{"compound": "WPBr", "space_group": "P-6m2", "system": "at 1 GPa", "method": "PBE+D3(BJ)", "a [Å]": 3.154, "lattice constant c [Å]": 12.22, "D_calc [g/cm3]": 9.299, "⟨dNN⟩ [Å]": 2.542, "average of the 3 shortest interatomic distances from the Br site [Å]": 2.642}
{"compound": "magnesium cadmium zinc oxide (MgCd3Zn2O6)", "space_group": "Cm, #8", "method": "PBEsol0", "calculated minimum direct band gap [eV]": 2.339}
{"compound": "ordered CdS0.5Te0.5", "space_group": "P3m1, #156", "system": "uniaxially strained by -0.5% along [11-20]", "method": "PBE+D3", "average volume per atom [Å3/atom]": 30.0}
{"compound": "TiTaGe2Si2", "space_group": "F222, #22", "method": "MACE-MPA-0 (machine-learned potential)", "formation energy from the elements [eV per atom]": -0.40}